Relaxed structures from a DFT study of the ligand transfer F* + SiCl4 → Cl* + SiFCl3, which hands Cl to a top Ga atom (originally bonded to 5 F) on GaF3(01-12) at its fivefold site

They can include metastable forms and reference structures, such as a clean host or a free molecule. Learned potentials proposed many of the starting structures, and made any amorphous part.

A slab (Cl4F144Ga48Si), relaxed in r2SCAN+rVV10 with the first 56 atoms held:
197
Lattice="14.2072 0 0 0.9766 14.1736 0 0 0 27.5" pbc="T T F"
F 6.819 0.623 6
F 13.922 0.623 6
F 3.511 4.167 6.001
F 10.614 4.166 6
F 7.306 7.71 6
F 14.411 7.71 6
F 3.999 11.253 6
F 11.103 11.253 6
F 2.131 0.551 7.268
F 9.235 0.551 7.268
F 4.355 1.89 7.332
F 11.459 1.89 7.331
F 5.927 4.095 7.269
F 13.031 4.095 7.268
F 1.047 5.433 7.332
F 8.151 5.433 7.331
F 2.62 7.638 7.269
F 9.723 7.638 7.268
F 4.843 8.977 7.332
F 11.947 8.977 7.331
F 6.415 11.182 7.269
F 13.519 11.181 7.269
F 1.536 12.52 7.332
F 8.639 12.52 7.331
Ga 0.254 0.226 7.605
Ga 7.357 0.226 7.605
Ga 4.05 3.77 7.606
Ga 11.153 3.77 7.605
Ga 0.742 7.313 7.606
Ga 7.846 7.313 7.605
Ga 4.538 10.857 7.605
Ga 11.642 10.857 7.605
Ga 3.792 0.278 8.02
Ga 10.896 0.278 8.02
Ga 0.484 3.821 8.02
Ga 7.588 3.821 8.02
Ga 4.28 7.365 8.02
Ga 11.384 7.365 8.02
Ga 0.973 10.908 8.02
Ga 8.076 10.908 8.02
F 7.137 2.047 8.249
F 14.241 2.047 8.249
F 2.252 3.317 8.225
F 9.355 3.317 8.225
F 3.829 5.591 8.25
F 10.933 5.591 8.249
F 6.048 6.86 8.226
F 13.151 6.86 8.225
F 7.626 9.134 8.249
F 14.729 9.134 8.25
F 2.74 10.403 8.225
F 9.844 10.403 8.225
F 4.318 12.678 8.249
F 11.421 12.678 8.249
F 6.536 13.947 8.225
F 13.639 13.947 8.225
F 4.573 3.447 9.465
F 11.675 3.444 9.464
F 1.266 6.987 9.464
F 8.367 6.989 9.464
F 5.063 10.533 9.463
F 12.149 10.548 9.483
F 1.754 14.078 9.465
F 8.855 14.078 9.466
F 3.42 0.879 9.71
F 10.522 0.873 9.712
F 7.215 4.421 9.711
F 14.319 4.42 9.711
F 3.915 7.959 9.716
F 11.01 7.96 9.71
F 7.712 11.512 9.711
F 14.812 11.513 9.708
F 5.769 0.887 10.86
F 12.874 0.884 10.856
F 1.014 2.241 10.876
F 8.117 2.242 10.875
F 2.462 4.427 10.858
F 9.565 4.429 10.86
F 4.813 5.786 10.882
F 11.915 5.779 10.866
F 6.259 7.971 10.867
F 13.364 7.965 10.858
F 1.514 9.325 10.866
F 8.607 9.329 10.869
F 2.955 11.519 10.853
F 10.061 11.522 10.895
F 5.3 12.874 10.872
F 12.403 12.867 10.9
Ga 0.468 0.464 11.218
Ga 7.573 0.466 11.22
Ga 4.267 4.01 11.216
Ga 11.369 4.007 11.216
Ga 0.962 7.553 11.215
Ga 8.065 7.554 11.216
Ga 4.756 11.097 11.214
Ga 11.863 11.091 11.261
Ga 4.027 0.472 11.479
Ga 11.13 0.47 11.48
Ga 0.719 4.015 11.479
Ga 7.823 4.015 11.48
Ga 4.518 7.559 11.494
Ga 11.621 7.551 11.476
Ga 1.213 11.099 11.473
Ga 8.313 11.103 11.48
F 2.218 0.053 11.828
F 9.319 0.055 11.832
F 3.734 2.3 11.839
F 10.835 2.301 11.834
F 6.014 3.594 11.828
F 13.118 3.595 11.829
F 0.429 5.843 11.839
F 7.53 5.843 11.84
F 2.707 7.136 11.83
F 9.81 7.132 11.825
F 4.221 9.391 11.839
F 11.319 9.37 11.838
F 6.502 10.682 11.822
F 13.623 10.657 11.815
F 0.92 12.928 11.84
F 8.012 12.933 11.84
F 0.103 1.104 12.988
F 7.199 1.106 12.988
F 3.896 4.642 12.985
F 11.002 4.643 12.986
F 0.594 8.188 12.985
F 7.702 8.192 12.984
F 4.393 11.738 12.984
F 11.544 11.685 13.044
F 4.561 0.129 13.237
F 11.681 0.155 13.23
F 1.258 3.674 13.236
F 8.363 3.672 13.236
F 12.157 7.18 13.226
F 1.77 10.754 13.222
F 8.835 10.756 13.234
F 5.044 7.23 13.254
F 9.575 1.044 14.444
F 12.447 9.482 14.405
F 13.897 11.668 14.403
F 2.475 1.023 14.457
F 4.858 2.431 14.473
F 11.966 2.445 14.48
F 6.276 4.557 14.451
F 13.383 4.569 14.457
F 1.56 5.982 14.473
F 8.659 5.978 14.468
F 2.971 8.114 14.452
F 10.075 8.101 14.469
F 5.34 9.522 14.479
F 6.761 11.651 14.455
F 2.04 13.075 14.485
F 9.131 13.074 14.482
Ga 0.671 0.698 14.678
Ga 7.777 0.698 14.675
Ga 4.474 4.228 14.669
Ga 11.578 4.241 14.676
Ga 1.169 7.779 14.672
Ga 8.271 7.775 14.671
Ga 4.961 11.325 14.673
Ga 12.111 11.283 14.778
Ga 4.277 0.672 15.096
Ga 11.375 0.681 15.084
Ga 0.977 4.221 15.094
Ga 8.078 4.219 15.093
Ga 4.762 7.769 15.143
Ga 11.887 7.76 15.075
Ga 1.454 11.308 15.072
Ga 8.565 11.301 15.089
F 10.394 10.851 15.34
F 6.133 0.247 15.375
F 13.238 0.244 15.38
F 0.517 2.372 15.439
F 7.619 2.371 15.44
F 2.83 3.777 15.368
F 9.934 3.788 15.373
F 4.311 5.9 15.423
F 11.424 5.912 15.437
F 6.625 7.308 15.351
F 13.74 7.318 15.372
F 8.098 9.443 15.436
F 1.001 9.456 15.428
F 3.31 10.881 15.354
F 4.804 12.996 15.44
F 11.871 13.031 15.384
F 3.921 1.235 16.704
F 11.033 1.246 16.698
F 0.631 4.788 16.703
F 7.724 4.792 16.698
F 11.56 8.307 16.702
F 12.715 10.865 16.673
F 1.133 11.839 16.706
F 8.207 11.851 16.704
Cl 4.359 8.395 17.149
Si 12.598 11.027 18.302
Cl 13.078 12.923 18.702
Cl 10.69 10.656 18.757
Cl 13.879 9.687 19.041

A slab (Cl4F144Ga48Si), relaxed in r2SCAN+rVV10 with the first 56 atoms held:
197
Lattice="14.2072 0 0 0.9766 14.1736 0 0 0 27.5" pbc="T T F"
F 6.819 0.623 6
F 13.922 0.623 6
F 3.511 4.167 6.001
F 10.614 4.166 6
F 7.306 7.71 6
F 14.411 7.71 6
F 3.999 11.253 6
F 11.103 11.253 6
F 2.131 0.551 7.268
F 9.235 0.551 7.268
F 4.355 1.89 7.332
F 11.459 1.89 7.331
F 5.927 4.095 7.269
F 13.031 4.095 7.268
F 1.047 5.433 7.332
F 8.151 5.433 7.331
F 2.62 7.638 7.269
F 9.723 7.638 7.268
F 4.843 8.977 7.332
F 11.947 8.977 7.331
F 6.415 11.182 7.269
F 13.519 11.181 7.269
F 1.536 12.52 7.332
F 8.639 12.52 7.331
Ga 0.254 0.226 7.605
Ga 7.357 0.226 7.605
Ga 4.05 3.77 7.606
Ga 11.153 3.77 7.605
Ga 0.742 7.313 7.606
Ga 7.846 7.313 7.605
Ga 4.538 10.857 7.605
Ga 11.642 10.857 7.605
Ga 3.792 0.278 8.02
Ga 10.896 0.278 8.02
Ga 0.484 3.821 8.02
Ga 7.588 3.821 8.02
Ga 4.28 7.365 8.02
Ga 11.384 7.365 8.02
Ga 0.973 10.908 8.02
Ga 8.076 10.908 8.02
F 7.137 2.047 8.249
F 14.241 2.047 8.249
F 2.252 3.317 8.225
F 9.355 3.317 8.225
F 3.829 5.591 8.25
F 10.933 5.591 8.249
F 6.048 6.86 8.226
F 13.151 6.86 8.225
F 7.626 9.134 8.249
F 14.729 9.134 8.25
F 2.74 10.403 8.225
F 9.844 10.403 8.225
F 4.318 12.678 8.249
F 11.421 12.678 8.249
F 6.536 13.947 8.225
F 13.639 13.947 8.225
F 4.585 3.428 9.452
F 11.673 3.448 9.467
F 1.234 7.013 9.487
F 8.37 6.993 9.472
F 5.067 10.533 9.46
F 12.144 10.551 9.486
F 1.754 14.077 9.462
F 8.852 14.076 9.467
F 3.417 0.872 9.712
F 10.517 0.874 9.711
F 7.225 4.419 9.714
F 14.315 4.417 9.709
F 3.92 7.989 9.697
F 11.02 7.954 9.717
F 7.707 11.507 9.712
F 14.808 11.506 9.709
F 12.868 0.891 10.849
F 2.469 4.408 10.836
F 4.841 5.77 10.839
F 5.764 0.876 10.864
F 1.019 2.239 10.867
F 8.118 2.239 10.877
F 9.57 4.432 10.869
F 11.916 5.786 10.882
F 6.271 7.969 10.852
F 13.365 7.977 10.914
F 1.516 9.32 10.915
F 8.603 9.326 10.89
F 2.954 11.511 10.852
F 10.049 11.523 10.892
F 5.29 12.863 10.884
F 12.395 12.872 10.903
Ga 0.462 0.469 11.212
Ga 7.57 0.464 11.219
Ga 4.274 4.003 11.191
Ga 11.377 4.011 11.222
Ga 8.067 7.549 11.232
Ga 4.75 11.085 11.21
Ga 0.962 7.548 11.28
Ga 11.853 11.094 11.263
Ga 4.522 7.542 11.447
Ga 4.02 0.464 11.481
Ga 11.126 0.476 11.479
Ga 0.725 4.011 11.472
Ga 7.831 4.012 11.486
Ga 11.62 7.558 11.494
Ga 1.203 11.102 11.474
Ga 8.307 11.102 11.482
F 2.733 7.054 11.741
F 2.21 0.054 11.83
F 9.315 0.056 11.834
F 3.742 2.294 11.835
F 10.832 2.306 11.837
F 6.019 3.587 11.821
F 13.122 3.584 11.829
F 0.42 5.821 11.845
F 7.532 5.839 11.848
F 9.808 7.138 11.847
F 4.25 9.371 11.835
F 11.301 9.378 11.842
F 6.497 10.68 11.827
F 13.61 10.667 11.822
F 0.906 12.938 11.825
F 8.009 12.931 11.845
F 0.096 1.128 12.979
F 7.189 1.107 12.987
F 3.909 4.642 12.954
F 11.013 4.652 12.996
F 7.69 8.186 13.017
F 4.377 11.691 13
F 11.505 11.699 13.04
F 0.647 8.11 13.063
F 4.54 0.085 13.237
F 11.681 0.169 13.231
F 1.285 3.679 13.227
F 8.381 3.667 13.242
F 5.126 7.206 13.19
F 1.766 10.823 13.219
F 8.812 10.752 13.246
F 12.123 7.193 13.259
F 3.021 8.243 13.995
F 9.568 1.05 14.425
F 4.877 2.379 14.399
F 6.292 4.49 14.437
F 13.414 4.59 14.439
F 12.401 9.506 14.403
F 6.711 11.608 14.446
F 13.849 11.732 14.375
F 2.477 1.04 14.462
F 11.969 2.467 14.488
F 1.664 5.999 14.469
F 8.529 5.991 14.504
F 2.028 13.124 14.468
F 9.117 13.067 14.474
Ga 4.492 4.161 14.617
F 10.028 8.038 14.62
Ga 0.662 0.747 14.674
Ga 7.775 0.691 14.668
Ga 11.608 4.265 14.681
Ga 8.191 7.783 14.73
Ga 4.91 11.348 14.705
Ga 1.346 7.82 14.809
F 5.249 9.514 14.788
Ga 12.077 11.305 14.773
Ga 4.586 7.717 14.982
Ga 4.275 0.668 15.088
Ga 11.367 0.697 15.08
Ga 8.082 4.193 15.108
Ga 1.014 4.27 15.071
Ga 11.944 7.768 15.105
Ga 8.536 11.306 15.088
Ga 1.399 11.382 15.052
F 4.38 5.849 15.341
F 0.947 9.558 15.342
F 6.13 0.23 15.365
F 13.231 0.283 15.384
F 0.526 2.415 15.432
F 2.862 3.753 15.352
F 9.945 3.831 15.372
F 6.464 7.416 15.43
F 13.822 7.358 15.371
F 3.257 10.943 15.394
F 10.363 10.869 15.361
F 11.841 13.053 15.386
F 7.63 2.349 15.463
F 11.483 5.916 15.48
F 8.051 9.458 15.469
F 4.794 13.012 15.479
F 3.953 1.281 16.686
F 11.006 1.266 16.689
F 0.679 4.814 16.69
F 7.705 4.76 16.713
Cl 3.076 7.914 16.689
F 11.66 8.326 16.737
F 12.705 10.903 16.667
F 1.083 11.927 16.686
F 8.146 11.865 16.694
Si 12.615 11.031 18.297
Cl 13.066 12.927 18.73
Cl 10.721 10.621 18.784
Cl 13.931 9.703 18.999
